Simulation summary

rev-vdW-DF2//r2SCAN+rVV10 predicts that BF3 on fluorinated bixbyite In2O3(111) (3.4 bridging F/nm²) (coverage 0.56 per nm², intact) (remark: not checked against measurements) has an adsorption energy (negative if bound) of -1.39 eV. RPBE//rev-vdW-DF2 gives CH3 adsorbed on Si-terminated MnP-type RhSi(011) (axes b < a < c) precovered with 4.4 PF3 per nm² (1.58 nm² cell) (remark: the same calculation in rev-vdW-DF2 missed its lab check on clean surfaces) an adsorption energy (negative if bound) of -1.64 eV and a change in adsorption energy from the clean surface (positive if weaker) of 0.61 eV.